Calculated properties

VSeTe in P-3m1, sheet, 1 layer
functional: LDA
computed band gap: 0.00 eV

CuPt-ordered In₀.₅Ga₀.₅As in No. 160
functional: HSEsol
computed band gap: 0.38 eV
experimental value: In0.5Ga0.5As (alloy): band gap = 0.8 eV (polycrystal, 100 K, direct, n = 5e16 to 2.5e18 cm-3, photoconductivity)